Si6C4SnGe in #8 / LDA / ΔEf 0.50 eV/atom
In2GaAlSb2P2 in #1 / r2SCAN / ΔEf -0.34 eV/atom
W4Rh in #87 / LDA (remark: doubtful: it includes the strain energy of another functional's geometry) / ΔEf 0.16 eV/atom
Zr4BN3 in #221 / r2SCAN+SOC / ΔEf -1.67 eV/atom
HfTiNbCu in P4mm / PBEsol / ΔEf -0.03 eV/atom
CsSnF3 in R3c / r2SCAN / ΔEf -2.68 eV/atom
SnGeS2Se2 in #5 / r2SCAN (remark: doubtful: it includes the strain energy of another functional's geometry) / ΔEf -0.10 eV/atom
Ta2Al3 in #43 / SOGGA (remark: doubtful: it includes the strain energy of another functional's geometry) / ΔEf -0.19 eV/atom [experiment: Ta2Al3 (phase not stated): formation enthalpy -94.6 kJ/mol (298 K, Knudsen effusion mass spectrometry)]
HgCuSe2 in #156 / r2SCAN / ΔEf -0.16 eV/atom
MgIr2Sn2 in #164 / r2SCAN+D3(BJ)-ATM / ΔEf -0.37 eV/atom
MgGa4P4S in R3m / r2SCAN / ΔEf -0.71 eV/atom
Lu5N4 in #166 / r2SCAN+D3(BJ)-ATM / ΔEf -1.87 eV/atom
chalcopyrite CuBSe2 in I-42d / r2SCAN (remark: doubtful: it includes the strain energy of another functional's geometry) / ΔEf -0.19 eV/atom
GaSnSbTe4 in R3m / r2SCAN+rVV10 / ΔEf -0.19 eV/atom
Sr2FeAuP2 in P-6m2 / r2SCAN (remark: not the ground state; doubtful) / ΔEf -0.80 eV/atom
HfTi2InC in #123 / r2SCAN / ΔEf -0.63 eV/atom